DFT results

Task: estimate the r²SCAN ΔSCF result for the Al–vacancy complex (Al_Ga–V_O) in ZnGaInO4 (space group P2/m, no. 10) (Ga and Zn ordered in rows, charge +2, on the O site with 1 Ga at 1.94 Å and 3 In at 2.21 to 2.23 Å, atom: O with 1 Al at 1.73 Å and 2 Zn at 1.99 Å, 1.7 Å from the defect) (remark: such values missed their lab check).
Answer: ΔEB(O 1s) relative to the same site in the perfect lattice 0.40 eV, O 1s core-level binding energy shift relative to the average over O sites in the perfect crystal 0.48 eV, initial-state O 1s binding-energy shift with respect to the corresponding site in the pristine crystal 0.25 eV and final-state contribution to the O 1s core-level shift relative to the same site in the perfect crystal 0.15 eV

Q: What does PBEsol (partly with r²SCAN force constants) + T-matrix and Boltzmann transport give for an interstitial C atom (C_i) in AlN (charge state -2, free-carrier scattering neglected, defect concentration 1 × 10²⁰ cm⁻³, directionally averaged) (remark: the same calculation in r2SCAN missed its lab check on dopants that give free carriers; the defect's scattering is probably a little low; from a small supercell, whose images affect the defect strongly)?
A: The phonon thermal conductivity at 300 K including only the defect's force-constant perturbation and not its mass is 130 W/m-K.

Q: What does HSE06 (relaxed in HSE06) give for substitutional N on the O site in amorphous In-Ga-O (In:Ga = 1:5) (O position with first-shell Ga at 1.85, 1.86 Å and In at 2.18 Å in the undefected host, EF at the CB minimum, (1/2)N2 and (1/2)O2 as energy references) (remark: a learned potential made the glass; not checked against measurements, and a related check on crystals missed; one site in one model)?
A: The E_form, charge state +1 is 5.14 eV, the E_form, charge state 0 is 4.47 eV and the E_form, charge state -1 is 3.84 eV.

Q: What does CCSD(T)//ωB97X-D3(BJ) give for gaseous Rh(C2H4) (name: (ethylene)rhodium) (remark: not checked against measurements)?
A: The vertical ionisation energy (VIE) is 7.29 eV, the adiabatic IE is 7.19 eV, the vertical first electron affinity is 0.51 eV, the adiabatic electron affinity EA_ad is 0.55 eV and the anion vertical electron detachment energy (VEDE) is 0.54 eV.

Q: What does GGA-PBEsol give for Sn2Cu2Y (space group P4/nmm, no. 129) (cell and coordinates from the r²SCAN meta-GGA)?
A: The vF (Fermi-surface average) is 7.06 ×10⁵ m/s.

Q: What does r²SCAN + spin-orbit coupling give for Ni2Ta3Si (space group Fd-3m, no. 227) (cell and coordinates from the r²SCAN meta-GGA)?
A: The G/A (ballistic) across (001) is 0.182 ×10¹⁵ S/m², the G/A (ballistic) across (110) is 0.194 ×10¹⁵ S/m² and the G/A (ballistic) across (111) is 0.197 ×10¹⁵ S/m².

Q: What does r²SCAN-D4//ωB97X-D3(BJ) give for the gas-phase formation of MoO(NH2NH)Cl3 and HCl from MoOCl4 and N2H4 by protonolysis (remark: the same calculation in ωB97M-V missed its lab check on transition metals' reaction enthalpies)?
A: The ΔH of reaction at 298 K is -47.6 kJ mol⁻¹.

Task: estimate the r²SCAN+rVV10//rev-vdW-DF2 result for the reaction Mo(NH3)F3* → MoF3* + NH3* on Mo/N-terminated β-Mo2N(001) (remark: the same calculation in rev-vdW-DF2 missed its lab check; may include the slab's own magnetism).
Answer: activation energy (Ea) relative to the adsorbed reactant state 0.72 eV

Task: estimate the r²SCAN-D4/SMD//B3LYP-D4 result for the hydrolysis of the Si–C bond in Si(OH)3-CH2SiH3 (a cluster model of SiC or SiCO) by water in aqueous solution (3 further explicit waters, in pure water, an alternative to the lowest path found, dissociative path) (remark: this method missed its lab check).
Answer: Gibbs free energy barrier at 25 °C (largest rise from the reactants or any preceding minimum) 172.8 kJ mol⁻¹

Task: estimate the PBE0-D3(BJ) result for gaseous Ir(C5Me5)(chd) (chd: 1,3-cyclohexadiene).
Answer: shortest Ir-C bond length (center to ligand) 2.109 Å, largest Ir-C separation between central Ir and a ligand C 2.244 Å, intrinsic atomic orbital partial charge on the central iridium 0.76 e and Q_Bader of the central Ir 0.54 e

Q: What does DD-PBE0 on HSE06 geometries give for La on the Zr site (La_Zr) in ZrHfO4 (space group Pc, no. 7) (polar orthorhombic phase, Hf and Zr in alternate (001) planes, charge +1, spin 1, about C1 symmetry, nucleus: O with 1 O at 2.08 Å, 2 Hf at 2.20 to 2.31 Å and 2 Zr at 2.22 to 2.27 Å, 6.4 Å from the atom with the most spin) (remark: a lower, rearranged state exists; the defect's images may have set the spin's place)?
A: The isotropic ¹⁷O HFCC is -33.3 MHz, the anisotropic part b of the ¹⁷O hyperfine interaction (A∥ = a_iso + 2b) is -31.9 MHz, the ¹⁷O CQ is -6.26 MHz and the atomic spin population (Voronoi partitioning) is 0.391 electrons.

Task: estimate the ωB97M-V//ωB97X-D3(BJ) result for the gas-phase dissociative electron attachment e⁻ + TaO2F → TaO2⁻ + F (remark: not checked against measurements).
Answer: thermochemical threshold at 0 K 3.75 eV

Task: estimate the r²SCAN on r²SCAN+rVV10 geometries result for the reaction Si-N + HBr → Si-Br + H-N of one molecule with one Si-N bond in amorphous Si2N2O (lowest found in a search over such bonds) (remark: barely checked against measurements; a learned potential made the glass; probably about 0.2 eV too low, to judge by coupled cluster on molecules; the molecule may have easier ways to react; the attacked bond doesn't fully break).
Answer: reaction barrier measured from the free molecule and the empty glass 1.07 eV

Task: estimate the RPBE ΔSCF on r²SCAN+rVV10 geometries result for a C atom (bonded to 2 H and 2 C; one of 2 alike) of intact adsorbed BuSH on bare TiN(100) surface (at a coverage of 0.86/nm²) (remark: not checked against measurements; the hole is probably overscreened in this small cell).
Answer: core-level C 1s binding-energy shift (relative to C bonded to 2 H and 2 C in gaseous BuSH, 1.52 and 1.53 Å from its heavy neighbours, after adding the adsorbate-free surface's work function) -1.58 eV

Q: What does CCSD(T)//ωB97X-D3(BJ) give for dissociative electron capture by gaseous SnCl2(OH)2 to give SnCl(OH)2⁻ and atomic chlorine (remark: not checked against measurements)?
A: The thermochemical threshold at 0 K is 0.21 eV.

Task: estimate the PBEsol ΔSCF on r²SCAN geometries result for the mean line of the regular O atoms 3 to 5.5 Å from the metal in the amorphous HfO2 in a stack of amorphous HfO2 between TaN(001) electrodes with 4.8 more O per nm² (remark: one small model of the interface; the stack has a lower, rebuilt form; the oxide's binding energies are probably too high).
Answer: EB(O 1s) relative to EF, calibrated to one measured peak 531.12 eV

Q: What does r²SCAN+rVV10 give for sphalerite-type AlN with Zn and Si occupying 8.33% and 8.33% of the cation sublattice, respectively (zero external stress, random alloy modelled by one Al40Zn4Si4N48 SQS)?
A: The effective coordination number of aluminum is 4.0, the d_mean(Al), bond length is 1.886 Å, the effective coordination number of silicon is 3.9, the d_mean(Si), bond length is 1.771 Å, the effective coordination number of zinc is 4.0 and the d_mean(Zn), bond length is 2.011 Å.

Q: What does HSE give for Ag on the Ti site (Ag_Ti) in rutile TiO2 (space group P42/mnm, no. 136) (remark: less sure for a partly filled d or f shell; the host's gap is unsure)?
A: The E(-2/-1) - E_VBM is 1.22 eV, the E_CBM - E(-2/-1) is 2.19 eV, the E(-3/-2) - E_VBM is 1.82 eV and the E_CBM - E(-3/-2) is 1.58 eV.

Task: estimate the DD-r²SCAN result for substitutional Au (Au_Ge) in Ge (overall spin moment 0 μB when the defect charge is +1, 1 μB when it is 0) (remark: the spin is unsure; depends on the cell's size; such values missed their lab check).
Answer: vertical transition energy for radiative electron capture, initial charge state +1 0.58 eV, E_abs for electron photoemission to the conduction band from q = 0 (vertical) 0.65 eV, vertical transition energy for radiative hole capture, initial charge state 0 0.06 eV and vertical excitation energy from the VBM to the defect level, initial charge state +1 0.13 eV

Q: What does r²SCAN with semicore states give for a Ga atom (bonded to 4 O at 1.80 to 1.90 Å) in amorphous oxide with a metal composition of In:Ga:Zn = 3:1:1 (defect-free quenched configuration #3) (remark: such values missed their lab check; a learned potential made the glass)?
A: The ⁷¹Ga quadrupolar coupling constant C_Q is -17.0 MHz.

Q: What does LAK on r²SCAN geometries give for an In atom (bonded to 6 O at 2.11 to 2.36 Å) in amorphous oxide with a metal composition of In:Ga:Zn = 1:3:6 (defect-free quenched configuration #4) (remark: such values missed their lab check, which had only other elements; a learned potential made the glass)?
A: The ¹¹⁵In NMR quadrupolar coupling parameter C_Q is 164 MHz.

Task: estimate the PBE0-D3(BJ)//ωB97X-D3(BJ) result for the gas-phase ion-pair formation e⁻ + SnCpCl3 → SnCpCl2⁺ + Cl⁻ + e⁻ (remark: not checked against measurements).
Answer: thermochemical threshold at 0 K 7.37 eV

Task: estimate the DD-PBE0 + transition-state theory with r²SCAN prefactors result for oxygen vacancy in amorphous mixed In–Ga oxide, metal ratio In:Ga = 1:1 (mean over samples) (remark: a learned potential made the glass; not checked against measurements).
Answer: Arrhenius activation energy of the defect diffusivity (q = +2, 100–400 °C) 1.43 eV

Q: What does PBE0-D3(BJ)//ωB97X-D3(BJ) give for the vapor-phase conversion of NbCl5 and SiH2I2 into NbCl4I and SiH2ClI by exchange of ligands (remark: not checked against measurements)?
A: The ΔH‡ (298 K, singlet path, vs. separated reactants) is 57.1 kJ mol⁻¹.